DFT results

| compound | case | method | remark | energy of the transition state relative to the gas-phase reactant [eV] |
|---|---|---|---|---|
| reaction Sc(MeCp)3* → Sc(cyclo[C(CH2)CHCHCHCH])(MeCp)2* + H* on Al/Sc-terminated Al3Sc(111) precovered with 6.9 H per nm² | 2.03 nm² cell | RPBE//rev-vdW-DF2 | the barrier may be too high, as the path starts above the reactants' lowest state; the search may have missed a lower arrangement of the layer; any barrier to entering the layer is left out | 1.68 |